Computed values

Si<sub>3</sub>Ge (space group P-4m2) with substitutional P occupying 2.08% of the Si sublattice (7.5×10²⁰ atoms/cm³), ordered alloy, periodic array of neutral dopants, site beside 4 Si, at the undoped r2SCAN lattice, site symmetry -42m, no spin-orbit coupling
functional: LAK on r2SCAN geometries
remark: not checked against measurements; another form is close in energy, and other methods may prefer it; the sampled k-points may miss some valleys
electron Fermi energy (E<sub>F</sub> − E<sub>c</sub>) with the donors replaced by host atoms and their electrons compensated by jellium: 0.359 eV

hydrogen-passivated Si(100)-2×1 surface with one hydrogen atom on each dimer atom, etch step (*Si)2(*SiH)SiF + HF(g) → (*Si)2SiF2 + *SiH2 (HF breaking the Si-Si dimer bond; doped with P; P in place of a subsurface Si, two bonds from the site), 1.18 nm² supercell
functional: HSE06-D3(BJ)//r2SCAN+rVV10
remark: r2SCAN+rVV10 missed its lab check on barriers; a state is metallic, and so sensitive to the k-mesh; for very heavy doping, and the dopant's effect is uncertain by about 0.1 eV; its electronic state is in doubt
E<sub>a</sub> (from the adsorbed state): 1.59 eV
TS energy relative to isolated reactants: 1.26 eV
activation energy of the reverse reaction: 2.45 eV

atomic N adsorbed on bare rutile TiO<sub>2</sub>(110), at an adsorbate coverage of 0.87 per square nanometre
functional: rev-vdW-DF2//r2SCAN+rVV10
remark: not checked against measurements; depends on the slab's thickness; at best metastable, as a reacted form is lower in r2SCAN+rVV10
electronic adsorption energy ΔE<sub>ads</sub>, exothermic negative: -1.52 eV
adsorption energy using one-half the total energy of free N<sub>2</sub> as the zero: 3.64 eV

Ge(111) saturated with one H on every outermost Ge atom, reaction Ge-H* + Hf(NMe2)4 → Ge-Hf(NMe2)3* + HNMe2 (ligand exchange on a hydrogen-ended surface), surface cell area 1.25 nm²
functional: rev-vdW-DF2//r2SCAN+rVV10
remark: not checked against measurements
ΔE<sub>ads</sub> before reaction (negative if bound): -0.53 eV
E(separated products) − E(separated reactants): -0.42 eV
ΔE<sub>rxn</sub> from the separated reactants to the adsorbed products, prior to desorption: -0.79 eV
desorption energy of the gaseous product: 0.37 eV

perovskite-type CaZrO<sub>3</sub>, (111)-oriented film under 0% biaxial strain, space group P21/c, pseudocubic axes with a ≤ b ≤ c, single domain, 0 K, constant strain
functional: DFT-PBEsol
remark: not checked against measurements
⟨ε<sub>s</sub>⟩: 44.7
through-thickness static relative permittivity: 44.4
static relative permittivity along the a axis: 64.4
total (electronic + ionic) dielectric constant along b: 34.8
static dielectric constant along c: 34.8

clean amorphous InGaZnO<sub>4</sub> surface, surface O atom (bonded to Ga, Zn and In, and to Al of the adsorbate; 1.7 Å below the adsorbate-free surface's top heavy atom) beside intact adsorbed AlCl3, surface concentration Γ = 0.86 nm⁻²
functional: PBEsol ΔSCF on r2SCAN+rVV10 geometries
remark: its lab check passed, but had no case like this; one small patch, and a learned potential made the glass
E<sub>B</sub>(O 1s) (adsorbate-free surface E<sub>vac</sub> = 0, calibrated to one experimental line): 536.87 eV
O 1s CLS relative to the substrate component: 0.78 eV

OH-covered Cu<sub>2</sub>O(100) (5.6 bridging OH per nm²), a model for native Cu oxide, reaction C3H9Si* + H2O → C3H10OSi + H* at a full inhibitor layer of (dimethylamino)trimethylsilane (bound by SiMe3(NMe2) + H* → SiC3H9* + C2H7N; 2.8 per nm²), lateral cell area 1.43 nm², under 10 Pa of gas
functional: transition-state theory on HSE06-D3(BJ)//r2SCAN+rVV10
remark: r2SCAN+rVV10 missed its lab check on layers' densities and losses; with estimated vibrations
log10(k/s⁻¹) from the adsorbed state at 250 °C: 2.2

ScSi (space group Cmcm), at stoichiometry
functional: RPBE + transition-state theory with r2SCAN vibrations
remark: the same calculation in r2SCAN missed its lab check on diffusion in compounds; a lower path may exist
Arrhenius activation energy of the c-axis mass-transport diffusion coefficient of Si (not the tracer coefficient) at 300 °C: 2.54 eV
log10 of the mass-transport (non-tracer) diffusion coefficient of Si along the c axis in cm²/s at 100 °C: -35.6
log10 of the mass-transport (non-tracer) diffusion coefficient of Si along the c axis in cm²/s at 300 °C: -23.6
log10 of the mass-transport (non-tracer) diffusion coefficient of Si along the c axis in cm²/s at 400 °C: -20.3

α-cristobalite SiO<sub>2</sub>(101) surface with a single-silanol density of 4.9 nm⁻², reaction O-WF5* + AlEt3 → O-WEtF4* + AlEt2F (ligand swap with a co-reactant; following O-H* + WF6 → O-WF5* + HF; the grafted W is bonded to one O of the surface), surface cell area 1.63 nm²
functional: rev-vdW-DF2//r2SCAN+rVV10
remark: not checked against measurements
ΔE<sub>ads</sub> before reaction (negative if bound): -1.09 eV
E(separated products) − E(separated reactants): -0.46 eV
best-site reaction energy including product desorption, from separated reactants to separated products (best of the sites found): -0.58 eV
ΔE<sub>rxn</sub> from the separated reactants to the adsorbed products, prior to desorption: -1.79 eV
desorption energy of the gaseous product: 1.33 eV

W (space group Im-3m), interstitial P
functional: RPBE + defect scattering theory
remark: spin-orbit coupling would change it
residual resistivity per atomic percent in the dilute limit: 17.0 μΩ cm per at.%

the gas-phase dissociation AlH(NMe3)⁻ (in loosely held pieces) → AlH⁻ + NMe3
functional: ωB97M-V//ωB97X-D3(BJ)
remark: not checked against measurements; more diffuse functions might bind the anion more; the ion is at best metastable; a dipole-bound anion wouldn't show in this basis
D(0 K): 0.14 eV

one CO molecule on freestanding O-doped porous graphene (pore of one missing six-atom ring, 6 substitutional O atoms at the rim)
functional: HSE06-D3(BJ) on r2SCAN+rVV10 geometries
remark: r2SCAN+rVV10 missed its lab check on the few such cases measured; partly strain, at r2SCAN+rVV10's lattice constant
permeation TS energy (gas-phase reference): 0.080 eV
activation energy for permeation from the physisorbed state: 0.229 eV

bare α-Al2O3(1-102), recoil ejection of Al from the surface, kick along the outward normal to the Al atom, which has 5 Al-O bonds to the surface and lies 0.41 Å below the highest atom, 1.22 nm² cell at 0 K, one trajectory after a recoil of 19.8 eV
functional: r2SCAN molecular dynamics
upward displacement of the Al atom at 42.14 fs: 3.53 Å
upward displacement of the Al atom at 51.17 fs: 4.05 Å
upward displacement of the Al atom at 61.05 fs: 4.55 Å
upward displacement of the Al atom at 71.77 fs: 5.05 Å
upward displacement of the Al atom at 83.26 fs: 5.54 Å

gas-phase dissociative ionization e⁻ + Zn(CH2tBu)Cl → ZnCl + CH2tBu⁺ (rearranged) + 2 e⁻
functional: PBE0-D3(BJ)//ωB97X-D3(BJ)
remark: not checked against measurements
0 K thermochemical limit for the reaction: 9.39 eV

a-InZnO (In:Zn = 1:1), O atom (bonded to 2 In and 2 Zn at 1.94 to 2.24 Å), quenched structure 1, no defects
functional: HSE06 on r2SCAN geometries
remark: such values missed their lab check; a learned potential made the glass
¹⁷O NMR quadrupolar coupling parameter C_Q: 1.90 MHz

the reaction CHCH2CH2C* → CCH2CH2C* + H* on Ir(211)
functional: harmonic transition-state theory on RPBE//rev-vdW-DF2
log10(k<sub>1</sub>/s⁻¹), forward step, T = 200 °C: 10.0
log10(k<sub>1</sub>/s⁻¹), forward step, T = 300 °C: 10.6
log10(k<sub>1</sub>/s⁻¹), forward step, T = 400 °C: 11.0
log10 of the reverse rate constant in s⁻¹ at 300 °C, per site at unit coverages: 6.0